1. AgAsSc2Se2 [I-4m2]: DFT (PBEsol) elastic Debye temperature θD 137.2 K